rhombohedral MgLaPdAg (R3m, No. 160) by PET-OMAD-S (machine-learned potential) -> B0 58 GPa
hexagonal Mg5Ni (P-62m, No. 189), neutral Mg vacancy (V_Mg) (next to 9 Mg and 3 Ni), 36-atom supercell, Ni-rich conditions by r2SCAN -> ΔEf 1.19 eV